Computed values

Compound	Space group	Case	Theory	Result
ordered In0.8Al0.2N	#44	-	r2SCAN	lowest ω_opt(Γ) (< 0 if imaginary) 80.06 cm^-1
3R-AgGaO2	-	-1% uniaxial strain along [0001]	PBEsol	lowest ω_opt(Γ) (< 0 if imaginary) 83.81 cm^-1; average lattice thermal conductivity at room temperature 24.91 W m⁻¹ K⁻¹; in-plane (⊥ c) lattice thermal conductivity at room temperature 20.75 W m⁻¹ K⁻¹; κph ∥ c at room temperature 33.21 W m⁻¹ K⁻¹; directionally averaged lattice thermal conductivity at room temperature without isotope scattering 25.26 W m⁻¹ K⁻¹
Sn4PbS2Se3	Imm2	at 3 GPa	PET-OMat-S (machine-learned potential)	lowest ω_opt(Γ) (< 0 if imaginary) -53.86 cm^-1
Ge6S3Se2Te	#12	-	PET-MAD-S 1.6 (machine-learned potential)	lowest ω_opt(Γ) (< 0 if imaginary) -112.3 cm^-1
AsCaN	#11	-	rev-vdW-DF2	lowest ω_opt(Γ) (< 0 if imaginary) 83.68 cm^-1
Be3CdS2Se2	#160	-	SevenNet-l3i5 (machine-learned potential)	lowest ω_opt(Γ) (< 0 if imaginary) 40.02 cm^-1
ordered Ge0.125Si0.875	#8	-	GFN1-xTB (tight binding)	lowest ω_opt(Γ) (< 0 if imaginary) 81.77 cm^-1
Al2CaS4	#166	+1.5% shear strain between [1-100] and [0001]	rVV10	lowest ω_opt(Γ) (< 0 if imaginary) 56.03 cm^-1